## amorphous InGaZnO4, O atom (neighbours Ga at 1.87 Å (which has 4 O), Zn at 1.95 Å (4 O), Zn at 2.24 Å (5 O), In at 2.26 Å (6 O); 2.58 Å from the defect) at an O vacancy (charge +2; the missing O was bonded to 1 In, 1 Ga and 2 Zn; nearest metals Zn at 2.2 Å, Zn at 2.4 Å, Ga at 2.5 Å, In at 2.6 Å and Ga at 3.5 Å), 1 eV broadening, energy scale calibrated to ZnO's measured peak
LAK with a full core hole on r²SCAN geometries results
remark: such values missed their lab check; a learned potential made the glass
onset of the O K-edge absorption (where the cross-section reaches 0.25 Mb): 532.18 eV
centroid of the O K-edge absorption (over 528 to 548 eV): 538.27 eV
peak energy of the O K-edge absorption (1st of 2 peaks): 534.0 eV
peak energy of the O K-edge absorption (2nd of 2 peaks): 545.1 eV

## amorphous ternary oxide containing indium and gallium in a mole ratio of 1 to 5, mean spectrum of 8 random O atoms, defect-free, quenched sample 2, 1 eV broadening, energy scale calibrated to ZnO's measured peak
LAK with a full core hole on r²SCAN geometries results
remark: such values missed their lab check; a learned potential made the glass
onset of the O K-edge absorption (where the cross-section reaches 0.25 Mb): 532.45 eV
centroid of the O K-edge absorption (over 528 to 548 eV): 538.82 eV
peak energy of the O K-edge absorption (1st of 2 peaks): 534.6 eV
peak energy of the O K-edge absorption (2nd of 2 peaks): 539.0 eV

## amorphous ternary oxide containing gallium and zinc in a mole ratio of 2 to 1, O atom (neighbours Ga at 1.83 Å (which has 4 O), Ga at 1.85 Å (4 O), Zn at 1.97 Å (4 O); 3.06 Å from the defect) at an O vacancy (charge +2; the missing O was bonded to 3 Ga; nearest metals Ga at 2.7 Å, Ga at 2.7 Å, Ga at 3.3 Å, Zn at 3.3 Å and Ga at 3.3 Å), 1 eV broadening, energy scale calibrated to ZnO's measured peak
r²SCAN with half a core hole results
remark: such values missed their lab check; a learned potential made the glass
onset of the O K-edge absorption (where the cross-section reaches 0.25 Mb): 532.74 eV
centroid of the O K-edge absorption (over 528 to 548 eV): 539.20 eV
peak energy of the O K-edge absorption (1st of 3 peaks): 536.3 eV
peak energy of the O K-edge absorption (2nd of 3 peaks): 544.7 eV
peak energy of the O K-edge absorption (3rd of 3 peaks): 546.8 eV

## amorphous InGaZnO_x (In/Ga/Zn molar ratio 2/1/2), O atom (neighbours Zn at 1.91 Å (which has 4 O), Ga at 1.94 Å (5 O), Ga at 1.97 Å (5 O), Zn at 2.25 Å (5 O)), defect-free, quenched sample 6, 1 eV broadening, energy scale calibrated to ZnO's measured peak
r²SCAN with a full core hole results
remark: such values missed their lab check; a learned potential made the glass
onset of the O K-edge absorption (where the cross-section reaches 0.25 Mb): 532.54 eV
centroid of the O K-edge absorption (over 528 to 548 eV): 539.13 eV
peak energy of the O K-edge absorption (1st of 2 peaks): 534.2 eV
peak energy of the O K-edge absorption (2nd of 2 peaks): 540.7 eV

## amorphous ternary oxide containing indium and zinc in a mole ratio of 5 to 1, O atom (neighbours In at 2.10 Å (which has 5 O), In at 2.18 Å (5 O), In at 2.33 Å (6 O)), defect-free, quenched sample 1, rearranged to a lower form, 1 eV broadening, energy scale calibrated to ZnO's measured peak
LAK with a full core hole on r²SCAN geometries results
remark: such values missed their lab check; a learned potential made the glass
onset of the O K-edge absorption (where the cross-section reaches 0.25 Mb): 530.71 eV
centroid of the O K-edge absorption (over 528 to 548 eV): 537.86 eV
peak energy of the O K-edge absorption (1st of 3 peaks): 532.2 eV
peak energy of the O K-edge absorption (2nd of 3 peaks): 536.8 eV
peak energy of the O K-edge absorption (3rd of 3 peaks): 546.1 eV

## amorphous ternary oxide containing gallium and zinc in a mole ratio of 1 to 5, O atom (neighbours Zn at 1.87 Å (which has 4 O), Zn at 1.92 Å (5 O), Zn at 1.92 Å (4 O), Zn at 2.08 Å (5 O)), defect-free, quenched sample 4, 1 eV broadening, energy scale calibrated to ZnO's measured peak
r²SCAN with half a core hole results
remark: such values missed their lab check; a learned potential made the glass
onset of the O K-edge absorption (where the cross-section reaches 0.25 Mb): 532.29 eV
centroid of the O K-edge absorption (over 528 to 548 eV): 539.23 eV
peak energy of the O K-edge absorption (1st of 3 peaks): 535.4 eV
peak energy of the O K-edge absorption (2nd of 3 peaks): 540.8 eV
peak energy of the O K-edge absorption (3rd of 3 peaks): 543.9 eV

## amorphous ternary oxide containing indium and zinc in a mole ratio of 1 to 5, O atom (neighbours Zn at 1.90 Å (which has 4 O), Zn at 1.93 Å (4 O), Zn at 1.95 Å (4 O), Zn at 1.97 Å (4 O)), defect-free, quenched sample 5, 1 eV broadening, energy scale calibrated to ZnO's measured peak
r²SCAN with a full core hole results
remark: such values missed their lab check; a learned potential made the glass
onset of the O K-edge absorption (where the cross-section reaches 0.25 Mb): 532.39 eV
centroid of the O K-edge absorption (over 528 to 548 eV): 539.19 eV
peak energy of the O K-edge absorption (1st of 3 peaks): 537.1 eV
peak energy of the O K-edge absorption (2nd of 3 peaks): 543.8 eV
peak energy of the O K-edge absorption (3rd of 3 peaks): 547.0 eV

## amorphous ternary oxide containing indium and gallium in a mole ratio of 2 to 1, O atom (neighbours Ga at 1.94 Å (which has 5 O), Ga at 2.07 Å (5 O), In at 2.08 Å (5 O), In at 2.36 Å (6 O)), defect-free, quenched sample 4, 1 eV broadening, energy scale calibrated to ZnO's measured peak
r²SCAN with half a core hole results
remark: such values missed their lab check; a learned potential made the glass
onset of the O K-edge absorption (where the cross-section reaches 0.25 Mb): 531.84 eV
centroid of the O K-edge absorption (over 528 to 548 eV): 538.94 eV
peak energy of the O K-edge absorption (1st of 3 peaks): 534.8 eV
peak energy of the O K-edge absorption (2nd of 3 peaks): 537.2 eV
peak energy of the O K-edge absorption (3rd of 3 peaks): 541.1 eV

## amorphous InGaZnO_x (In/Ga/Zn molar ratio 2/1/3), O atom (neighbours Zn at 1.92 Å (which has 4 O), In at 2.10 Å (6 O), In at 2.15 Å (6 O), In at 2.25 Å (6 O)), defect-free, quenched sample 1, rearranged to a lower form, 1 eV broadening, energy scale calibrated to ZnO's measured peak
r²SCAN with half a core hole results
remark: such values missed their lab check; a learned potential made the glass
onset of the O K-edge absorption (where the cross-section reaches 0.25 Mb): 531.72 eV
centroid of the O K-edge absorption (over 528 to 548 eV): 538.97 eV
peak energy of the O K-edge absorption (1st of 3 peaks): 533.9 eV
peak energy of the O K-edge absorption (2nd of 3 peaks): 535.8 eV
peak energy of the O K-edge absorption (3rd of 3 peaks): 541.9 eV

## amorphous In-Ga oxide (In:Ga = 1:2), O atom (neighbours Ga at 1.86 Å (which has 4 O), Ga at 1.87 Å (4 O), In at 2.10 Å (4 O)), defect-free, quenched sample 7, 1 eV broadening, energy scale calibrated to ZnO's measured peak
r²SCAN with a full core hole results
remark: such values missed their lab check; a learned potential made the glass
onset of the O K-edge absorption (where the cross-section reaches 0.25 Mb): 532.22 eV
centroid of the O K-edge absorption (over 528 to 548 eV): 538.26 eV
peak energy of the O K-edge absorption (1st of 3 peaks): 535.5 eV
peak energy of the O K-edge absorption (2nd of 3 peaks): 538.0 eV
peak energy of the O K-edge absorption (3rd of 3 peaks): 541.2 eV

## amorphous In-Ga-Zn oxide (In:Ga:Zn = 1:4:1), O atom (of a hydroxyl; neighbours Ga at 1.83 Å (which has 4 O), Zn at 2.01 Å (5 O); H at 1.008 Å; 1.01 Å from the defect) at interstitial H (charge +1; as a hydroxyl; nearest metals Ga at 2.3 Å, Ga at 2.4 Å, Zn at 2.5 Å, Zn at 2.6 Å and Ga at 3.1 Å), 1 eV broadening, energy scale calibrated to ZnO's measured peak
LAK with a full core hole on r²SCAN geometries results
remark: such values missed their lab check; a learned potential made the glass
onset of the O K-edge absorption (where the cross-section reaches 0.25 Mb): 534.09 eV
centroid of the O K-edge absorption (over 528 to 548 eV): 539.78 eV
peak energy of the O K-edge absorption (1st of 3 peaks): 536.6 eV
peak energy of the O K-edge absorption (2nd of 3 peaks): 539.7 eV
peak energy of the O K-edge absorption (3rd of 3 peaks): 545.3 eV

## amorphous ternary oxide containing gallium and zinc in a mole ratio of 1 to 2, O atom (of a hydroxyl; neighbours Ga at 1.88 Å (which has 4 O), Zn at 1.96 Å (4 O); H at 0.993 Å; 0.99 Å from the defect) at interstitial H (charge +1; as a hydroxyl; nearest metals Zn at 2.4 Å, Ga at 2.4 Å, Zn at 2.5 Å, Zn at 2.7 Å and Ga at 2.9 Å), 1 eV broadening, energy scale calibrated to ZnO's measured peak
r²SCAN with half a core hole results
remark: such values missed their lab check; a learned potential made the glass
onset of the O K-edge absorption (where the cross-section reaches 0.25 Mb): 534.01 eV
centroid of the O K-edge absorption (over 528 to 548 eV): 540.56 eV
peak energy of the O K-edge absorption (1st of 3 peaks): 535.8 eV
peak energy of the O K-edge absorption (2nd of 3 peaks): 539.1 eV
peak energy of the O K-edge absorption (3rd of 3 peaks): 541.0 eV